First-principles data

compound  symmetry  theory  result
InBS2  R-3m  r2SCAN shifted to the HSE06 gap  long-wavelength index of refraction 2.80; high-frequency relative permittivity 7.82; index of refraction at 589 nm 3.24; Δn(λ → ∞) 0.115; birefringence (λ = 589 nm) 0.199; energy at which direct absorption first reaches 1 per micrometre 2.32 eV
Ti3Mo3Sb2  R32, no. 155  r²SCAN  magnitude of e²qQ/h at the Mo site 2.51 MHz; highest-frequency Mo NQR line 0.735 MHz; principal component of the electric field gradient at the antimony site 1.45 ×10²¹ V/m²; asymmetry parameter η of the Sb EFG tensor 0.00; magnitude of e²qQ/h at the Sb site 19.0 MHz; highest-frequency Sb NQR line 5.71 MHz
MgZr2Ga2  P4/mbm, no. 127  r²SCAN  450 nm reflectance 48 %; 550 nm reflectance 53 %; 633 nm reflectance 58 %; 650 nm reflectance 58 %
Sc3Ga2  I4/mcm, no. 140  r²SCAN  Weiss temperature θW -9.8 K
Zr2Co2Al  Cmmm, no. 65  r²SCAN  Zr 4d PDOS at EF (states/eV/Zr atom) 0.52; Co 3d PDOS at EF (states/eV/Co atom) 0.40; Al 3p PDOS at EF (states/eV/Al atom) 0.26
FrIrO3  P63/mmc  r²SCAN  net spin moment 0.0 μB per atom
Ta5Nb4Pt  P4/mmm, no. 123  r²SCAN  450 nm reflectance 49 %; 550 nm reflectance 56 %; 633 nm reflectance 63 %; 650 nm reflectance 64 %
HfRhPdGa  I-4m2, no. 119  r²SCAN  Im ε_inter at ħω = 0.5 eV 61; Im ε_inter at ħω = 0.75 eV 33; Im ε_inter at ħω = 1 eV 22; Im ε_inter at ħω = 1.25 eV 21; Im ε_inter at ħω = 1.5 eV 25; Im ε_inter at ħω = 2 eV 22